DFT results

Ce3AgGeS7 (space group P63)
functional: r2SCAN
calculated density: 5.01 g/cm3

orthorhombic BaCaZnSe3 (space group Cmcm)
functional: r2SCAN+rVV10
calculated density: 4.92 g/cm3

tetragonal Ti3PdC (space group I4/mcm)
functional: r2SCAN
calculated density: 6.13 g/cm3

HfTiNbRh (space group P4mm)
functional: r2SCAN
remark: elastically unstable
calculated density: 10.2 g/cm3

MoRh2Zn2 (space group Cmmm)
functional: r2SCAN
remark: elastically unstable
calculated density: 9.86 g/cm3

monoclinic MnPdAu4 (space group C2/m)
functional: r2SCAN
remark: elastically unstable
calculated density: 15.6 g/cm3

tetragonal La5Ru2Zn (space group I4/mcm)
functional: r2SCAN
calculated density: 7.18 g/cm3

hexagonal WSe2 (space group P-6m2)
functional: r2SCAN+rVV10
calculated density: 8.89 g/cm3
expt.: WSe2 (P63/mmc): density 9.2 g/cm³

Mg6SnBi2 (space group Immm)
functional: r2SCAN+rVV10
remark: elastically unstable
calculated density: 4.55 g/cm3

hexagonal Ce3MnGaS7 (space group P6_3)
functional: r2SCAN
calculated density: 4.73 g/cm3

orthorhombic Na2YbMoO4(PO4) (space group Ibca)
functional: r2SCAN
calculated density: 4.30 g/cm3

tetragonal Sr2Pt3Zn4Al (space group P-4m2)
functional: r2SCAN
calculated density: 8.91 g/cm3

hexagonal ScCo6Si4 (space group P-6m2)
functional: r2SCAN
calculated density: 6.58 g/cm3

monoclinic Ca2AlRhO6 (space group C2/m)
functional: r2SCAN
calculated density: 4.75 g/cm3

tetragonal Sr2Pb2GdCu3O8 (space group P4/mmm)
functional: r2SCAN
calculated density: 7.69 g/cm3

monoclinic InSn3Bi (space group P2_1/m)
functional: r2SCAN+rVV10
calculated density: 7.84 g/cm3

tetragonal Sr2Pt4GaSb3 (space group P-4m2)
functional: r2SCAN
calculated density: 10.3 g/cm3

cubic CuHfF6 (space group Fm-3m)
functional: r2SCAN
calculated density: 4.60 g/cm3

TaRuRhAl (space group F-43m)
functional: r2SCAN
calculated density: 11.6 g/cm3

BaAgAuSb2 (space group I-4m2)
functional: r2SCAN+rVV10
calculated density: 8.45 g/cm3

Ag3VO4 (space group Pmn21)
functional: r2SCAN
remark: elastically unstable
calculated density: 6.08 g/cm3

rhombohedral Ba2RuIrO6 (space group R-3m)
functional: r2SCAN
calculated density: 8.01 g/cm3

Ba2Cu4Te4O11Cl4 (space group P-1)
functional: r2SCAN
calculated density: 5.07 g/cm3

tetragonal Sr2AgAu2 (space group P4/mbm)
functional: r2SCAN
remark: elastically unstable
calculated density: 8.28 g/cm3